Calculations on S at the Σ5 (210)[001] symmetric tilt grain boundary in fcc Cu (1.17 solute atoms per nm²) with RPBE (remark: the same calculation in r2SCAN missed its lab check) yield a most negative segregation energy among the sites, from the most stable site in bulk Cu (negative = attractive) of -0.97 eV.